DFT results

C7H8O2Te (space group P-1, triclinic) by HISS+SOC -> CBM effective mass 2.12 m_0
HfSn4S4Se6 (space group P3m1) by r2SCAN+D3(BJ) -> CBM effective mass 0.45 m_0
ordered Sc0.5Al1.5BN3 (space group P3m1, trigonal), under 10 GPa by GLLB-SC -> CBM effective mass 1.25 m_0
Ag2SiO3 (space group P212121) by PBEsol -> CBM effective mass 0.58 m_0
Sr2Te3 (space group P-1, triclinic) by optB88-vdW -> CBM effective mass 0.18 m_0
Ba2HfSe4 (space group P2_1/m, monoclinic) by r2SCAN -> CBM effective mass 0.65 m_0
Ga3Al3P4As2 (space group P3m1, trigonal) by PBEsol+SOC -> CBM effective mass 0.35 m_0
Cd3Be5S4Se4 (space group P3m1, trigonal) by PBEsol -> CBM effective mass 0.21 m_0
Ba3ZnO4 (space group R-3c) by HSE06 -> CBM effective mass 0.92 m_0
Mg4Zn2S3Te3 (space group P3m1, trigonal) by PBEsol -> CBM effective mass 0.19 m_0
ordered Sn2.5Si0.5N4 (space group R-3m, rhombohedral), with the lattice vectors of Sn5GeN8 by GLLB-SC -> CBM effective mass 0.13 m_0
Li2SiSO6 (space group R3, rhombohedral) by MS2 -> CBM effective mass 0.87 m_0
CsTlNaYCl6 (space group F-43m, cubic) by LDA -> CBM effective mass 0.53 m_0
Pb3Sb2O8 (space group C2/m, monoclinic), (001) in-plane biaxial strain of +1.5% by rev-vdW-DF2 -> CBM effective mass 0.37 m_0
LiS (space group I4/mmm) by HSE06 -> CBM effective mass 0.54 m_0
Cd2ZnSSe2 (space group Cmc2_1, orthorhombic), -2.4% strain applied along the [100] axis by r2SCAN -> CBM effective mass 0.13 m_0
GeSc2S4 (space group I-4m2) by PBEsol (remark: doubtful: the gap is so narrow that the bands may be inverted) -> CBM effective mass 0.43 m_0
C6H4BrNO2 (space group P1, triclinic), under 2 GPa by HSE06+D3(BJ) -> CBM effective mass 2.90 m_0
AgGaTe2 (space group I-42d), +1.5% biaxial strain in the (001) plane by r2SCAN -> CBM effective mass 0.08 m_0
tetragonal perovskite KNbO3, (110) in-plane biaxial strain of +1% by GLLB-SC (remark: doubtful) -> CBM effective mass 0.56 m_0
C2H14F4O5SeZr (space group P-1) by r2SCAN+D3(BJ) (remark: doubtful) -> CBM effective mass 5.74 m_0
InBr (space group Pm-3m, cubic) by r2SCAN -> CBM effective mass 0.18 m_0
InSiTe3, two-dimensional crystal by GLLB-SC -> CBM effective mass 0.35 m_0
Pb5GeO8 (space group P-1), +1% biaxial strain in the (001) plane by LAK (remark: doubtful) -> CBM effective mass 1.39 m_0
CuNbO3 (space group R-3) by EV93 -> CBM effective mass 2.63 m_0
Mn4Si7 (space group P-4c2, tetragonal), +1.6% [001] uniaxial strain, lateral dimensions fixed by r2SCAN -> CBM effective mass 1.77 m_0
C6H8O4 (space group P1, triclinic) by r2SCAN (remark: doubtful) -> CBM effective mass 2.58 m_0
KRhSe2 (space group R-3m, rhombohedral), -1% strain applied along the [0001] axis by r2SCAN -> CBM effective mass 0.34 m_0
Sc2S3 (space group Fddd, orthorhombic), -0.8% strain applied along the [001] axis by r2SCAN (remark: doubtful) -> CBM effective mass 0.48 m_0
PSe2 (space group C2, monoclinic) by r2SCAN+D3(BJ) -> CBM effective mass 0.71 m_0
C2H4P4 (space group Cc) by r2SCAN+D3(BJ) -> CBM effective mass 1.47 m_0
KHCl2 (space group R-3m, rhombohedral) by PBEsol -> CBM effective mass 0.51 m_0